Calculated properties

formula & space group & system & method & remark & defect formation enthalpy ΔH$_f$ [eV] \\
\hline
Zn8S5SeTe2 & P3m1 & neutral S vacancy (site 5 of 5), 64-atom cell, from the pure elements & SevenNet-0 (machine-learned potential) & - & 3.15 \\
zinc-blende GaSb & F$\bar{4}$3m & neutral argon in an interstitial position (Ar$_{i}$), 32-atom cell, Sb-rich & WC & doubtful: it includes the strain energy of another functional's geometry & 2.84 \\